Calculated properties

Calculations on TiTa4Co5 [P4/mmm] with PET-OMat-S (machine-learned potential) yield a G_Hill of 45.95 GPa, a Young's modulus E in the Hill approximation of 127.7 GPa, an elastic constant C11 of 235.1 GPa, an elastic constant C12 of 139.4 GPa, an elastic constant C13 of 194.6 GPa and an elastic constant C33 of 271.5 GPa.
With SevenNet-l3i5 (machine-learned potential), we obtain for Sn₅S₃SeTe [R3m] a G_Hill of 14.80 GPa, a Young's modulus E in the Hill approximation of 39.00 GPa, an elastic constant C11 of 70.56 GPa, an elastic constant C12 of 27.50 GPa, an elastic constant C13 of 28.03 GPa and an elastic constant C33 of 34.51 GPa.
Calculations on Ag₂CaI₄ [C2/m] with PET-OMAD-S (machine-learned potential) yield a G_Hill of 4.94 GPa, a Young's modulus E in the Hill approximation of 13.40 GPa, a VRH Poisson's ratio of 0.356, a polycrystalline longitudinal sound velocity of 2.080 km s⁻¹, a shear sound speed (polycrystalline) of 0.983 km s⁻¹ and a Debye temperature from elastic wave velocities of 100.2 K.
With DFT (PBEsol), we obtain for Pb₃HgSSe₃ [Cm] a G_Hill of 17.04 GPa, a Young's modulus E in the Hill approximation of 43.83 GPa, a VRH Poisson's ratio of 0.286, a polycrystalline longitudinal sound velocity of 2.639 km s⁻¹ and a shear sound speed (polycrystalline) of 1.444 km s⁻¹.
Calculations on NiCu₅Pd₃ [Imm2] with SevenNet-0 (machine-learned potential) yield a G_Hill of 39.54 GPa, a Young's modulus E in the Hill approximation of 109.8 GPa, a VRH Poisson's ratio of 0.388, a polycrystalline longitudinal sound velocity of 4.676 km s⁻¹, a shear sound speed (polycrystalline) of 2.000 km s⁻¹ and a Debye temperature from elastic wave velocities of 286.3 K.
Calculations on NaAlAg₂Cl₆ [R3] (at 6 GPa) with MACE-MPA-0 (machine-learned potential) (remark: doubtful) yield a G_Hill of 15.20 GPa, a Young's modulus E in the Hill approximation of 41.88 GPa, a VRH Poisson's ratio of 0.378, a polycrystalline longitudinal sound velocity of 4.448 km s⁻¹, a shear sound speed (polycrystalline) of 1.970 km s⁻¹ and a Debye temperature from elastic wave velocities of 242.7 K.
With DFT (r2SCAN), we obtain for AuIn₃P₂Te₂ [P-4m2] a G_Hill of 22.10 GPa, a Young's modulus E in the Hill approximation of 58.71 GPa, an elastic constant C11 of 90.24 GPa, an elastic constant C12 of 32.50 GPa, an elastic constant C13 of 47.56 GPa and an elastic constant C33 of 77.95 GPa.
With MACE-MPA-0 (machine-learned potential), we obtain for Hg₂SnGeP₄ [I-4] a G_Hill of 22.30 GPa, a Young's modulus E in the Hill approximation of 60.13 GPa, an elastic constant C11 of 87.86 GPa, an elastic constant C12 of 57.09 GPa, an elastic constant C13 of 54.64 GPa and an elastic constant C33 of 86.10 GPa.
Calculations on MoFe3Te4 [P-43m] with MACE-MPA-0 (machine-learned potential) yield a G_Hill of 11.73 GPa, a Young's modulus E in the Hill approximation of 28.71 GPa, an elastic constant C11 of 29.34 GPa, an elastic constant C12 of 11.33 GPa, an elastic constant C44 of 14.00 GPa and a VRH Poisson's ratio of 0.224.
With MACE-MPA-0 (machine-learned potential), we obtain for Mn₂CoGe [P4/mmm] a G_Hill of 73.54 GPa, a Young's modulus E in the Hill approximation of 185.3 GPa, an elastic constant C11 of 165.9 GPa, an elastic constant C12 of 88.26 GPa, an elastic constant C13 of 115.6 GPa and an elastic constant C33 of 212.5 GPa.
With MACE-MPA-0 (machine-learned potential), we obtain for PtCo₂Ge₂ [P4/mbm] a G_Hill of 26.19 GPa, a Young's modulus E in the Hill approximation of 74.68 GPa, an elastic constant C11 of 212.9 GPa, an elastic constant C12 of 208.0 GPa, an elastic constant C13 of 106.9 GPa and an elastic constant C33 of 249.2 GPa.
Calculations on Cd₃HgSe₄ [R3m] with DFT-LDA yield a G_Hill of 13.43 GPa, a Young's modulus E in the Hill approximation of 37.68 GPa, an elastic constant C11 of 91.08 GPa, an elastic constant C12 of 57.23 GPa, an elastic constant C13 of 49.71 GPa and an elastic constant C33 of 88.59 GPa.
With PET-OMat-S (machine-learned potential), we obtain for Mg2Hg5S5Se2 [Cm] a G_Hill of 16.02 GPa, a Young's modulus E in the Hill approximation of 43.23 GPa, a VRH Poisson's ratio of 0.349, a polycrystalline longitudinal sound velocity of 3.377 km s⁻¹, a shear sound speed (polycrystalline) of 1.626 km s⁻¹ and a Debye temperature from elastic wave velocities of 181.8 K.
Calculations on Ta₇W₅ [Cmmm] with EAM (force field) yield a G_Hill of 96.75 GPa, a Young's modulus E in the Hill approximation of 255.1 GPa, a VRH Poisson's ratio of 0.318, a polycrystalline longitudinal sound velocity of 4.512 km s⁻¹, a shear sound speed (polycrystalline) of 2.330 km s⁻¹ and a Debye temperature from elastic wave velocities of 302.2 K.
With MACE-MPA-0 (machine-learned potential), we obtain for ScHfP₂ [R-3m] a G_Hill of 82.36 GPa, a Young's modulus E in the Hill approximation of 198.7 GPa, an elastic constant C11 of 222.0 GPa, an elastic constant C12 of 48.82 GPa, an elastic constant C13 of 71.43 GPa and an elastic constant C33 of 186.7 GPa.
Calculations on K₂Sn₂O₅ [C2/m] with MACE-MPA-0 (machine-learned potential) yield a G_Hill of 11.87 GPa, a Young's modulus E in the Hill approximation of 32.63 GPa, a VRH Poisson's ratio of 0.374, a polycrystalline longitudinal sound velocity of 3.926 km s⁻¹, a shear sound speed (polycrystalline) of 1.759 km s⁻¹ and a Debye temperature from elastic wave velocities of 221.3 K.
Calculations on TlYbSe2 [P63/mmc] with DFT (r2SCAN) (remark: 4f levels left out) yield a G_Hill of 25.35 GPa, a Young's modulus E in the Hill approximation of 64.11 GPa, an elastic constant C11 of 80.04 GPa, an elastic constant C12 of 27.34 GPa and an elastic constant C13 of 27.77 GPa.
With DFT (PBEsol), we obtain for Ag₂AlBiO₄ [P2/m] a G_Hill of 36.81 GPa, a Young's modulus E in the Hill approximation of 100.4 GPa, a VRH Poisson's ratio of 0.364, a polycrystalline longitudinal sound velocity of 4.763 km s⁻¹ and a shear sound speed (polycrystalline) of 2.203 km s⁻¹.
With PET-OMat-S (machine-learned potential), we obtain for CrFe₅Pd₂ [I4/mmm] a G_Hill of 47.92 GPa, a Young's modulus E in the Hill approximation of 128.6 GPa, an elastic constant C11 of 160.6 GPa, an elastic constant C12 of 130.6 GPa, an elastic constant C13 of 113.2 GPa and an elastic constant C33 of 178.8 GPa.
Calculations on AgCu3 [Pmmn] with PET-OMAD-S (machine-learned potential) yield a G_Hill of 32.13 GPa, a Young's modulus E in the Hill approximation of 89.56 GPa, a VRH Poisson's ratio of 0.394, a polycrystalline longitudinal sound velocity of 4.333 km s⁻¹, a shear sound speed (polycrystalline) of 1.814 km s⁻¹ and a Debye temperature from elastic wave velocities of 261.9 K.
Calculations on CdZn₃Se₄ [I-42m] with Stillinger-Weber (force field) yield a G_Hill of 29.51 GPa, a Young's modulus E in the Hill approximation of 76.72 GPa, an elastic constant C11 of 97.83 GPa, an elastic constant C12 of 50.00 GPa, an elastic constant C13 of 46.51 GPa and an elastic constant C33 of 93.72 GPa.
Calculations on Mn4PdNi [Amm2] with MACE-MPA-0 (machine-learned potential) yield a G_Hill of 57.15 GPa, a Young's modulus E in the Hill approximation of 142.0 GPa, a VRH Poisson's ratio of 0.242, a polycrystalline longitudinal sound velocity of 4.396 km s⁻¹, a shear sound speed (polycrystalline) of 2.564 km s⁻¹ and a Debye temperature from elastic wave velocities of 367.3 K.
With MACE-MPA-0 (machine-learned potential), we obtain for Ba₂FeF₆ [I4/mmm] (remark: doubtful: it relaxed to a cell whose proportions differ from the given one's by over 8%) a G_Hill of 16.77 GPa, a Young's modulus E in the Hill approximation of 45.66 GPa, an elastic constant C11 of 109.9 GPa, an elastic constant C12 of 28.18 GPa, an elastic constant C13 of 47.05 GPa and an elastic constant C33 of 53.66 GPa.
With PET-OMat-S (machine-learned potential), we obtain for Pd₃Bi [I4/mmm] a G_Hill of 24.24 GPa, a Young's modulus E in the Hill approximation of 68.15 GPa, an elastic constant C11 of 142.9 GPa, an elastic constant C12 of 110.5 GPa, an elastic constant C13 of 109.1 GPa and an elastic constant C33 of 143.3 GPa.